First-principles data

Crystal, Space group, System, Theory, Remark, Result
Sc2YInAl2N6, "P1, #1", "C incorporated on the N sublattice (CN) (site 2 of 6), x_C = 5.56%", DFT (PBE), -, total spin magnetic moment of the cell 1 Bohr magnetons; largest local magnetic moment (spin contribution) 0.352 Bohr magnetons
La2O2Se, "P-3m1, #164", "As incorporated on the Se sublattice (AsSe), on 1 of 6 sublattice sites", WC, "doubtful: the moment doesn't fit the electron count, so bands are partly filled on this k-mesh", total spin magnetic moment of the cell 0.772 Bohr magnetons; largest local magnetic moment (spin contribution) 0.489 Bohr magnetons
Al4N3P, "Pm, #6", "neutral Al vacancy defect (VAl) (site 4 of 4), +1.5% biaxial strain in the (001) plane of the ordered structure, 32-atom supercell", DFT (PBE), -, total spin magnetic moment of the cell 1 Bohr magnetons; largest local magnetic moment (spin contribution) 0.267 Bohr magnetons
In4TeSeS2, "P3m1, #156", "As incorporated on the Te sublattice (AsTe), on 1 of 4 sublattice sites", PBE+D3(BJ), doubtful, total spin magnetic moment of the cell 0.495 Bohr magnetons; largest local magnetic moment (spin contribution) 0.092 Bohr magnetons
ordered Ge0.5Si2.5N4, "Pm, #6", "O incorporated on the N sublattice (ON) (site 1 of 8), x_O = 12.5%", DFT-LDA, -, total spin magnetic moment of the cell 1 Bohr magnetons; largest local magnetic moment (spin contribution) 0.594 Bohr magnetons
ordered Hf0.5Zr0.5O2, "I4_1/a, #88", "N incorporated on the O sublattice (NO), x_N = 12.5%", r2SCAN meta-GGA, -, total spin magnetic moment of the cell 1 Bohr magnetons
beta-cristobalite SiO2, "I-42d, #122", "N incorporated on the O sublattice (NO), on 1 of 16 sublattice sites", r2SCAN meta-GGA, -, total spin magnetic moment of the cell 1 Bohr magnetons; largest local magnetic moment (spin contribution) 0.584 Bohr magnetons
Sc4In3N7, "Cm, #8", "neutral N vacancy defect (VN) (site 7 of 7), 42-atom simulation cell", DFT (PBEsol), "doubtful: the moment doesn't fit the electron count, so bands are partly filled on this k-mesh", total spin magnetic moment of the cell 0.590 Bohr magnetons; largest local magnetic moment (spin contribution) 0.056 Bohr magnetons
Hf2TiVO8, Pm, "In substituting for Hf (site 1 of 2), 1 in 4", r²SCAN+rVV10, -, total spin magnetic moment of the cell 1 Bohr magnetons; largest local magnetic moment (spin contribution) 0.838 Bohr magnetons
In2GaAlO6, "R3, #146", "Cd incorporated on the In sublattice (CdIn) (site 2 of 2), on 1 of 8 sublattice sites", PBE+D3, doubtful, total spin magnetic moment of the cell 1 Bohr magnetons
Ge5Si, P63mc, "neutral Ge vacancy (site 1 of 5), 36-atom cell", r2SCAN meta-GGA, "doubtful: the moment doesn't fit the electron count, so bands are partly filled on this k-mesh", total spin magnetic moment of the cell 0.629 Bohr magnetons; largest local magnetic moment (spin contribution) 0.148 Bohr magnetons
ordered Sn0.5Ge0.5Se2, -, "In incorporated on the Ge sublattice (InGe) in a sheet, x_In = 25%", PBE+D3, doubtful, total spin magnetic moment of the cell 0.383 Bohr magnetons; largest local magnetic moment (spin contribution) 0.019 Bohr magnetons
Na3As-type Na3Sb, -, "neutral Na vacancy defect (VNa) (11-fold site), 24-atom simulation cell", HSE06+D3(BJ), doubtful, total spin magnetic moment of the cell 0.484 Bohr magnetons; largest local magnetic moment (spin contribution) 0.040 Bohr magnetons
TiSi5C6, P3m1, "B substituting for C (site 1 of 6), 5.56% B", DFT (PBE), "doubtful: the moment doesn't fit the electron count, so bands are partly filled on this k-mesh", total spin magnetic moment of the cell 0.840 Bohr magnetons; largest local magnetic moment (spin contribution) 0.091 Bohr magnetons
CaCl2, "Fm-3m, #225", "neutral Cl vacancy defect (VCl), 24-atom simulation cell", BLYP, -, total spin magnetic moment of the cell 1 Bohr magnetons; largest local magnetic moment (spin contribution) 0.046 Bohr magnetons
KNaGeF6, "F-43m, #216", "O incorporated on the F sublattice (OF), x_O = 16.7%", PBE+D3(BJ), -, total spin magnetic moment of the cell 1 Bohr magnetons; largest local magnetic moment (spin contribution) 0.754 Bohr magnetons
ordered Ge0.25Si0.75, "P3m1, #156", "neutral Si vacancy defect (VSi) (site 8 of 9), 36-atom simulation cell", DFT (PBE), doubtful, total spin magnetic moment of the cell 0.123 Bohr magnetons; largest local magnetic moment (spin contribution) 0.012 Bohr magnetons
NaGaS2, "I-42d, #122", "Mn incorporated on the Na sublattice (MnNa), on 1 of 8 sublattice sites", DFT (PBEsol), -, total spin magnetic moment of the cell 4.074 Bohr magnetons; largest local magnetic moment (spin contribution) 3.733 Bohr magnetons
HfSnSe4, "P-3m1, #164", "Cl incorporated on the Se sublattice (ClSe) (next to 3 Hf), on 1 of 16 sublattice sites", vdW-DF-C09, doubtful, total spin magnetic moment of the cell 0.315 Bohr magnetons; largest local magnetic moment (spin contribution) 0.063 Bohr magnetons
MoTe2, -, "Sb incorporated on the Te sublattice (SbTe) in a sheet, x_Sb = 7.14%", DFT (PBEsol), "doubtful: the moment doesn't fit the electron count, so bands are partly filled on this k-mesh", total spin magnetic moment of the cell 0.732 Bohr magnetons; largest local magnetic moment (spin contribution) 0.067 Bohr magnetons
Sc2In2AlGaN6, "Pmm2, #25", "Hg incorporated on the In sublattice (HgIn) (site 2 of 2), on 1 of 4 sublattice sites", AM05, doubtful, total spin magnetic moment of the cell 0.338 Bohr magnetons; largest local magnetic moment (spin contribution) 0.045 Bohr magnetons
KNaSe, "F-43m, #216", "Sb incorporated on the Se sublattice (SbSe), on 1 of 8 sublattice sites", DFT (PBE), -, total spin magnetic moment of the cell 1 Bohr magnetons; largest local magnetic moment (spin contribution) 0.909 Bohr magnetons
TbYFe4, F-43m, "Hf substituting for Y, 1 in 4", DFT (PBEsol), -, total spin magnetic moment of the cell 48.19 Bohr magnetons; largest local magnetic moment (spin contribution) 5.710 Bohr magnetons
InGaAl2N4, "P-42m, #111", "neutral In vacancy defect (VIn), 32-atom simulation cell", PBE+D3(BJ), -, total spin magnetic moment of the cell 3 Bohr magnetons; largest local magnetic moment (spin contribution) 0.464 Bohr magnetons